Within DFT-PBEsol, diffusion of the pair of substitutional Zr and a vacancy on Al sites in bulk L12 Al3Sc (remark: not checked against measurements) is found to have an E_mig of 1.06 eV.
the gas-phase protolysis MoH2(EtCp)2 + N2H4 → MoH(NH2NH)(EtCp)2 + H2 was studied in ωB97X-D3(BJ), where its length of the new molybdenum–nitrogen bond in the first reaction product equals 2.04 Å, its Mayer bond order of the new Mo-N bond in the first product equals 0.98, its Hirshfeld charge of Mo in the first product equals 0.46 e, its length of the new H-H bond in the second product equals 0.76 Å and its Mayer bond order of the newly formed hydrogen–hydrogen bond in the second product equals 1.00.
An O atom (bonded to 1 Ga and 3 Zn; 2.99 Å from the defect) at an O vacancy (charge +2; the missing O was bonded to 1 Ga and 2 Zn; nearest metals Zn at 2.2 Å, Zn at 2.3 Å, Ga at 2.7 Å, Ga at 3.1 Å and Zn at 3.3 Å) in non-crystalline Ga-Zn oxide of metal composition Ga:Zn = 1:5 was studied in LAK on r2SCAN geometries (remark: such values missed their lab check; a learned potential made the glass; includes a lasting rearrangement of the glass; the sign means little, as η is near 1), where its ¹⁷O QCC (C_Q) equals 3.09 MHz.
Mg on the Si site adjacent to Sn on the Si site in α-quartz SiO2 in P3_221, No. 154 (charge -1, spin 1/2, about C1 symmetry, nucleus: O with 1 Sn at 1.93 Å and 1 Mg at 2.01 Å, with the most spin) was studied in DD-PBE0 on HSE06 geometries (remark: HSE06, which gave the structure, may spread the hole too far), where its ¹⁷O isotropic hyperfine coupling constant equals -69.7 MHz, its anisotropic ¹⁷O hyperfine coupling constant b (A∥ = a + 2b) equals -111 MHz, its eQV_zz/h at the ¹⁷O nucleus equals 10.9 MHz and its site spin magnetisation (Voronoi-cell integration) equals 0.736 electrons.
An In atom (with a share of the trapped electrons; neighbours O at 2.13, 2.18, 2.36, 2.38 and 2.58 Å; nearest metal In at 2.84 Å; 1.78 Å from the defect) at an O vacancy holding one H (charge -1; as H on metal; the missing O was bonded to 2 In and 1 Ga; nearest metals In at 1.8 Å, In at 1.8 Å, Ga at 2.1 Å, In at 3.1 Å and Ga at 3.2 Å) in amorphous In-Ga-Zn oxide (In:Ga:Zn = 4:2:3) was studied in HSE06 on r2SCAN geometries (remark: such values missed their lab check, which had only other elements; a learned potential made the glass; it may ionize in a larger cell; metals trap two of the electrons, and in HSE06 such forms are almost never as stable as charge +1), where its ¹¹⁵In C_Q equals 239 MHz and its quadrupole asymmetry parameter η equals 0.50.
Within PBEsol on rescaled r2SCAN geometries, interstitial Cl in RuTi in Pm-3m (under 1 bar each of HCl and H2, if no compound forms) (remark: not checked against measurements) is found to have a log₁₀ solubility of Cl (Cl/host atomic ratio) at 100 °C of -82.7, a log₁₀ solubility of Cl (Cl/host atomic ratio) at 400 °C of -48.2 and a log₁₀ solubility of Cl (Cl/host atomic ratio) at 800 °C of -32.1.
Ir interstitial in a-WO3 (charge: +3, configurational average over supercells) was studied in r2SCAN+rVV10 on r2SCAN geometries (remark: not checked against measurements; a learned potential made the glass; a saddle is unconfirmed; the glass settles at the lowest site, which raises the barrier; may be too low, as a lower state was found; a lower path may be missing), where its barrier for 10 Å migration out of its deepest site equals 3.57 eV.
the surface reaction CH3C(O)2CHC(CH3)O(ads) → acac(ads) + O(ads) on Rh(100) (acac: acetylacetonate) was studied in RPBE//rev-vdW-DF2, where its E_TS − E_IS, with the adsorbed reactant as initial state equals 0.26 eV.